Calculated properties

Compound & Space group & System & Method & Remark & Result \\
\hline
an O vacancy near the interface of amorphous Al2O3 on monolayer WSe2 & - & 5.5 Å into the amorphous Al2O3 from interface 2, at a site bonded to 3 Al & r2SCAN+rVV10 & one site in one model; includes a wider rearrangement of the stack; an unsure charge correction; a lower structure may be missing; the same calculation in HSE06 missed its lab check & transition level above valence band of monolayer WSe2 (+2/0) 1.19 eV \\
β-Ga$_2$O$_3$ & - & calcium-nitrogen pair (Ca$_{\mathrm{Ga}}$–N$_{\mathrm{O}}$), charge +3, spin 1/2, on the O site with 3 Ga at a mean 1.91 Å and the Ga site with 6 O at a mean 2.00 Å, about C1 symmetry, nucleus: Ga with 5 O at 1.84 to 2.15 Å, 2.72 Å from the atom with the most spin & hybrid DFT (HSE06) & the isotropic part lacks core polarization & isotropic ⁶⁹Ga hyperfine coupling a 15.4 MHz; axial ⁶⁹Ga hyperfine coupling b (A∥ = a + 2b) 1.91 MHz \\
the aqueous conversion of [CrO2(C2O4)(H2O)] (distorted trigonal bipyramidal, singlet, ligand bound by 2 carboxyl O) to [CrO2(C2HO4)(OH)(H2O)] (octahedral, singlet, ligand bound by 2 carboxyl O, protonated at carboxyl O) & - & balanced by liquid water; ligand, in any protonation state: oxalate & LC-ωPBE-D3(BJ)/SMD//B3LYP-D4 with no outer waters & not checked against measurements & standard Gibbs energy change at 25 °C 24.3 kJ/mol \\
gaseous CoCp(C2Me2)(CO) & - & name: (2-butyne)(carbonyl)(cyclopentadienyl)cobalt & ωB97X-D3(BJ) & - & Hirshfeld charge on the Co atom 0.04 e; Hirshfeld charge on the cyclopentadienyl ligand -0.01 e; Hirshfeld charge on the 2-butyne ligand 0.00 e; Hirshfeld charge on the carbonyl ligand -0.03 e \\
NbSi$_2$ (niobium silicide) & No. 180 & phosphorus trapped by the niobium vacancy, P coordinated by 4 Nb and 9 Si, host Si displaced from the lattice sites & RPBE on rescaled r2SCAN geometries & not checked against measurements & binding energy of interstitial P to the vacancy (positive if they attract, without zero-point energy) 2.39 eV; binding energy of interstitial P to the vacancy (positive if they attract, with zero-point energy from r2SCAN) 2.41 eV \\
AlSb (F-43m) with Cd on 6.25% of the Al sites (1.1×10²¹ cm⁻³) & - & periodic array of neutral dopants, at the undoped r2SCAN+rVV10 lattice, no spin-orbit coupling & TASK on r2SCAN geometries & the same calculation in HSE06 missed its lab check & computed change in the band gap (undoped host with as many holes in jellium) 0.039 eV; optical effective mass (undoped host with as many holes in jellium) 0.438 m_e; unscreened plasma energy (undoped host with as many holes in jellium) 1.84 eV \\
the gas-phase reaction MoCl5(AsH3) → MoCl5 + AsH3 & - & - & a collision-limit estimate on CCSD(T)//PBE0-D3(BJ) & not checked against measurements; at the collision or kT/h limit & log10 of an upper bound on the high-pressure rate constant in s⁻¹ (300 °C) 13.1 \\
amorphous phase of In-Ga-Zn-O with 1:2:1 cation stoichiometry & - & O atom (bonded to 1 In, 1 Ga and 1 Zn; 3.58 Å from the defect) at interstitial H (charge -1; as a hydroxyl; nearest metals Zn at 2.3 Å, Ga at 2.6 Å, In at 2.7 Å, In at 2.7 Å and In at 2.8 Å) & DFT (r2SCAN) & such values missed their lab check; a learned potential made the glass; metals trap two of the electrons, and in HSE06 such forms are almost never as stable as charge +1; includes a lasting rearrangement of the glass & quadrupole coupling C_Q of ¹⁷O 2.65 MHz; field-gradient asymmetry η 0.35 \\
H_i near the amorphous-SiO$_2$/β-Ga$_2$O$_3$(-201) heterointerface & - & d = 1.5 Å from interface 2 into a-SiO$_2$, bonding: 1 O (q = +1), 1 Ga (q = -1) & DFT (r2SCAN) & one site in one model; one charge is only metastable; the H stays a proton, with its electrons on the stack's own atoms; the same calculation in HSE06 missed its lab check & transition level above valence band of β-Ga2O3 (+1/0) 3.57 eV \\
RuH(PF$_3$)$_4$ on Al/Ru-terminated RuAl(110) & - & - & rev-vdW-DF2 & - & longest Ru-P bond length within the adsorbate 2.48 Å; longest F-P bond length within the adsorbate 1.78 Å; Ru-H bond length within the adsorbate 1.98 Å \\
CaMgSi$_2$O$_6$ glass & - & one Ar atom, at one cell's bottleneck, in a ring of 1 Ca, 2 Mg, 3 Si and 6 O atoms, centred 1.97 Å from the nearest atom of the undisturbed glass, closest contact Ar to O 2.52 Å & PBE0-D3(BJ) on r2SCAN+rVV10 geometries & not checked against measurements; a learned potential made the glass; bonds of the glass change & barrier to permeation (highest point of the easiest path through the glass, relative to the free gas) 2.44 eV; barrier to diffusion (highest point of the easiest path through the glass, relative to the lowest site) 2.57 eV \\
zinc-blende GaP & No. 216 & phosphorus self-interstitial (P$_{\mathrm{i}}$), charge 0, Cs symmetry, atom: the defect's P, with 1 P and 1 Ga as neighbours & DFT (r2SCAN) & - & on-site force constant (stiffest axis, with all other atoms held) 21.7 eV/Å²; on-site force constant (middle axis, with all other atoms held) 10.4 eV/Å²; on-site force constant (softest axis, with all other atoms held) 1.84 eV/Å² \\